Calculations on trigonal Zn3Cd2MgS6 [P3m1, No. 156] with PBEsol+D3(BJ) yield a ΔEf of -0.84 eV per atom.